Simulation summary

Task: estimate the r²SCAN with hybrid band edges result for the a-LuNbO4/4H-SiC interface (remark: a learned potential made the glass; this method failed a lab check: barrier for electrons).
Answer: conduction-edge offset (insulator relative to the semiconductor) -0.071 eV